Simulation summary

| Formula | Space group | System | Functional | Remark | Result |
|---|---|---|---|---|---|
| antiperovskite Mn3PtN | Pm-3m | - | optB88-vdW+SOC | not the ground state | DOS near E_F (about ±0.2 eV) 0.852 states/eV per atom; highest spin moment of any atom 3.090 μ_B; largest magnitude of the atomic orbital moment μ_L 0.071 μ_B |
| LuCoIn5 | P4/mmm | - | r2SCAN+rVV10 | - | DOS near E_F (about ±0.2 eV) 0.322 states/eV per atom |
| cubic ZrNiCuAl | F4̄3m, #216 | +1.5% biaxial strain parallel to (001) | LDA | - | DOS near E_F (about ±0.2 eV) 0.461 states/eV per atom; Fermi-surface average of v_F 3.705 10⁵ m/s |
| tetragonal W₂MoPd | P4/mmm, #123 | - | GGA-PBEsol | - | DOS near E_F (about ±0.2 eV) 0.893 states/eV per atom; Fermi-surface average of v_F 3.835 10⁵ m/s; isotropically averaged Drude plasma energy 5.556 eV; ab-plane unscreened plasma frequency 5.340 eV; unscreened plasma frequency along c 5.965 eV; ρ_0λ averaged over transport directions 8.158 10⁻¹⁶ Ω m² |
| tetragonal RhPt₂Sn | P4/mmm, #123 | - | MVS | - | DOS near E_F (about ±0.2 eV) 0.770 states/eV per atom; Fermi-surface average of v_F 2.993 10⁵ m/s |
| orthorhombic TaZr₂Ge₆ | C222, #21 | - | r²SCAN | - | DOS near E_F (about ±0.2 eV) 0.289 states/eV per atom |
| CaMgLuWO6 | Cm | - | GGA-PBEsol | - | DOS near E_F (about ±0.2 eV) 0.499 states/eV per atom; VRH shear modulus G 71.99 GPa; isotropic Young's modulus in the Voigt–Reuss–Hill (VRH) scheme 188.6 GPa; ν_H 0.310; speed of sound (longitudinal, polycrystalline) 6.053 km s⁻¹; shear sound speed (polycrystalline) 3.176 km s⁻¹ |
| orthorhombic TaAgInSn | Pmmm, #47 | - | WC | - | DOS near E_F (about ±0.2 eV) 0.658 states/eV per atom; Fermi-surface average of v_F 4.336 10⁵ m/s |